Simulation summary

PmHg7 in Fm-3m | DFT-r2SCAN | density: 12.56 g/cm³ | states at Fermi level: 0.843 per eV per atom